Compound & Space group & Case & Functional & Remark & Result \\
\hline
hexagonal WMo2C3 & P-62m & P substitutional on C (P(C)), 1 in every 18 substituted & r2SCAN & - & mean density of states in a window of roughly ±0.4 eV centred on EF 0.186 states/eV per atom \\
Sc4IrCu2Zn & R-3m & neutral Zn vacancy, 32-atom cell & r2SCAN+SOC & - & mean density of states in a window of roughly ±0.4 eV centred on EF 0.648 states/eV per atom \\
trigonal MnNiCl6 & P-31m & neutral H interstitial (H(i)), 24-atom host supercell, chemical potentials taken from the elemental phases & HSE06 & doubtful: it includes the strain energy of another functional's geometry & E_f -0.9 eV \\
orthorhombic MoIr2Co & Ama2 & - & PBEsol+DMFT & - & long-time d-shell moment in the paramagnet (maximum over sites) 0.341 Bohr magnetons; maximum equal-time d-shell moment 1.762 Bohr magnetons; ratio of the quasiparticle effective mass to the band mass 1.343 \\
tetragonal AgAl3As2Se2 & P-4m2 & I substitutional on Se (I(Se)), dopant: I, 25% & LDA & - & calculated E_LUMO − E_HOMO 0.000 eV \\
orthorhombic Ba2Pd4SbBi3 & C222 & Cd substitutional on Pd (Cd(Pd)) (site 2 of 3), 1 in every 12 substituted & r2SCAN & - & mean density of states in a window of roughly ±0.4 eV centred on EF 0.447 states/eV per atom \\
orthorhombic Ti5B6 & Cmmm & Mo substitutional on Ti (Mo(Ti)) (site 3 of 3), 1 in every 20 substituted & PBEsol & doubtful: the average over energy may be far from the value at the Fermi level itself, and can even change the other way & mean density of states in a window of roughly ±0.4 eV centred on EF 0.439 states/eV per atom \\
LaAg2Al2 & Cmme & Li substituting for Ag (4-fold site), 1 in 12 & PBEsol & - & mean density of states in a window of roughly ±0.4 eV centred on EF 0.624 states/eV per atom \\
ordered Hf0.25Zr0.25Ti0.5S2 & - & Sb substitutional on Ti (Sb(Ti)) in a sheet, 1 in every 6 substituted & HSE06 & - & workfunction 6.1 eV \\
triclinic MnFeAu4Ag12 & P-1 & - & MACE-MPA-0 (machine-learned potential) & - & bulk elastic modulus 92 GPa \\
Zr2Ti3Si4 & P21/c & - & TM & - & calculated Eg 0.0 eV \\
ScAl2Si2 & P-3m1 & (0001) surface, 6.2 Å film & MS2 & - & workfunction 4.1 eV \\
monoclinic MgMn2Pd5 & C2/m & Cd substitutional on Pd (Cd(Pd)) (next to 2 Mg, 4 Mn and 6 Pd), 1 in every 20 substituted & PBEsol & doubtful: it relaxed to a cell whose proportions differ from the given one's by over 8% & ΔE_sub 0.4 eV \\
monoclinic ordered GaSe0.5S0.5 & P2/m & two-dimensional crystal, 1-layer-thick film & r2SCAN+D3(BJ) & - & cleavage energy Ecl 0.3 J m⁻² \\
tetragonal Pt6CuIn & P4/mmm & neutral antisite Pt on the In sublattice (Pt(In)), 32-atom host supercell, chemical potentials taken from the elemental phases & LDA & doubtful: it includes the strain energy of another functional's geometry & E_f 1.4 eV \\
monoclinic ordered PbS0.4Se0.4Te0.2 & Cm & neutral Li interstitial (Li(i)), 30-atom host supercell, chemical potentials taken from the elemental phases & r2SCAN+rVV10 & doubtful: it includes the strain energy of another functional's geometry & E_f -0.4 eV \\